Computed values

NaLi3GeO4 in #40 by DFT (PBE) -> formation energy -1.9 eV atom⁻¹
AgPbBiFe2S6 in #44 by DFT (r2SCAN) -> formation energy -0.5 eV atom⁻¹
CrNi8Ga in P4/m by r2SCAN+rVV10 -> formation energy -0.1 eV atom⁻¹
Gd3Pt4Se in P4/mmm by DFT (r2SCAN) -> formation energy -1.3 eV atom⁻¹